## Ru(0001) (clean surface), F atom (bonded to C; F-C 1.35 Å; one of 2 alike) of intact adsorbed hexafluorobutadiene, 0.99 nm⁻² coverage
r²SCAN ΔSCF on r²SCAN+rVV10 geometries results
remark: its lab check passed, but had no case like this
core-level F 1s binding energy (from the Fermi level, calibrated to one measured line): 686.00 eV

## InGaZnO₄ (amorphous, quench rate = 3 K/ps), H atom (neighbours Zn at 1.69 Å (which has 4 O), Ga at 2.10 Å (4 O); nearest O at 2.20 and 2.25 Å) with the most spin in its sphere at interstitial H (charge 0; as H on metal; nearest metals Zn at 1.7 Å, Ga at 2.1 Å, Zn at 2.8 Å, Ga at 3.2 Å and In at 3.4 Å)
LAK on r²SCAN geometries results
remark: a learned potential made the glass; this form is never the stable one in HSE06
isotropic ¹H hyperfine coupling: 876 MHz
principal ¹H hyperfine value (smallest in size): 874 MHz
principal ¹H hyperfine value (middle in size): 876 MHz
principal ¹H hyperfine value (largest in size): 879 MHz